Calculated properties

Ag6Cu in R-3, (11-20) surface, d_slab = 7.5 Å; DFT-PBEsol; work function 4.18 eV
Co7Pt6 in R-3m, (10-11) surface, d_slab = 12.1 Å; DFT-r2SCAN; work function 4.89 eV
Fe2CoNi3 in P-3m1, (10-10) surface, d_slab = 4.3 Å; DFT-PBEsol; work function 4.73 eV
TaNbN in P21/m, (010) surface, d_slab = 6.2 Å; DFT-r2SCAN; work function 3.58 eV
CoPdSn2 in P-3m1, (10-10) surface, 10.2 Å film; DFT-PBEsol; work function 4.26 eV
Nb2CN in Cmc21, (110) surface, 4.1 Å film; DFT-HSE06; work function 2.66 eV
HfGe2 (hafnium digermanide) in P6222, (0001) surface, d_slab = 11.6 Å; DFT-HSE06; work function 3.82 eV
PdAuIn2, (110) film, about 12 Å thick, with Sb for the outermost In; mBEEF; work function 4.45 eV
TaSnS4 in C2/m, nanosheet, 1 layer thick; mBEEF (remark: doubtful); work function 5.87 eV
Sc3In2Se6, (010) film, about 12 Å thick (on the ordered crystal's own axes); DFT-r2SCAN; work function 4.98 eV
Ta2Rh2In in I4/mmm, (101) surface, d_slab = 9.3 Å; DFT-PBEsol; work function 4.29 eV
Ca2ScPd3 in P4/mmm, (110) surface, d_slab = 9.5 Å; BEEF-vdW; work function 3.28 eV
RuB in P-6m2, (11-20) surface, 9.9 Å film; DFT-PBEsol; work function 4.47 eV
Ti2Ge in P63/mmc, (11-20) surface, 13.4 Å film; HISS+SOC; work function 4.36 eV
Ir3Si, (101) film, about 11 Å thick, with Ru for the outermost Ir; DFT-r2SCAN; work function 4.92 eV
LaZnSi in I41md, (110) surface, d_slab = 7.5 Å; r2SCAN+SOC; work function 3.38 eV